Calculated properties

2H-AlN, (Li<sub>Al</sub>–O<sub>N</sub>) defect complex, charge 0, spin 1/2, about Cs symmetry, nucleus: N with 4 Al at 1.88 to 1.89 Å, 2.9 Å from the atom with the most spin by DD-PBE0 on HSE06 geometries → a<sub>iso</sub>(¹⁴N) 3.12 MHz, ¹⁴N anisotropic hyperfine constant b (A∥ = a + 2b) 2.48 MHz, ¹⁴N quadrupole coupling constant e²qQ/h 0.20 MHz, ∫(ρ↑ − ρ↓) dV over the atom's Voronoi cell 0.043 electrons
beta-Si<sub>3</sub>N<sub>4</sub>, (Al<sub>Si</sub>–Si<sub>N</sub>) defect complex, charge +1, spin 1/2, on the N site with 3 Si at a mean 1.73 Å, about C1 symmetry, nucleus: N with 2 Si at 1.70 to 1.71 Å and 1 Al at 1.78 Å, 2.94 Å from the atom with the most spin by PBEsol on HSE06 geometries (remark: this charge is never the stable one) → a<sub>iso</sub>(¹⁴N) 20.9 MHz, ¹⁴N anisotropic hyperfine constant b (A∥ = a + 2b) 4.16 MHz, ∫(ρ↑ − ρ↓) dV over the atom's Voronoi cell 0.087 electrons
sinoite (Si<sub>2</sub>N<sub>2</sub>O), (Al<sub>Si</sub>–Al<sub>Si</sub>) defect complex, charge +1, spin 3/2, about C1 symmetry, nucleus: N with 2 Si at 1.77 Å and 1 Al at 1.90 Å, 2.88 Å from the atom with the most spin by r2SCAN on HSE06 geometries (remark: in a test radical the isotropic part was over 25% off the all-electron value) → a<sub>iso</sub>(¹⁴N) 12.8 MHz, ¹⁴N anisotropic hyperfine constant b (A∥ = a + 2b) 10.3 MHz
wurtzite GaN, (As<sub>N</sub>–Mg<sub>Ga</sub>) defect complex, charge 0, spin 1/2, about C3v symmetry, nucleus: N with 3 Ga at 1.91 to 1.93 Å and 1 Mg at 2.00 Å, 3.24 Å from the atom with the most spin, mean of 3 alike by PBEsol on HSE06 geometries → a<sub>iso</sub>(¹⁴N) 5.54 MHz, ¹⁴N anisotropic hyperfine constant b (A∥ = a + 2b) 3.59 MHz, ¹⁴N quadrupole coupling constant e²qQ/h -1.81 MHz, ∫(ρ↑ − ρ↓) dV over the atom's Voronoi cell 0.072 electrons
h-BN (P6<sub>3</sub>/mmc), (B<sub>N</sub>–Mg<sub>B</sub>) defect complex, at the measured lattice, charge 0, spin 1/2, about C1 symmetry, nucleus: N with 3 B at 1.41 to 1.46 Å, 2.67 Å from the atom with the most spin by DD-PBE0 on HSE06 geometries → a<sub>iso</sub>(¹⁴N) 0.90 MHz, ¹⁴N anisotropic hyperfine constant b (A∥ = a + 2b) 1.62 MHz, ¹⁴N quadrupole coupling constant e²qQ/h 0.52 MHz, ∫(ρ↑ − ρ↓) dV over the atom's Voronoi cell 0.029 electrons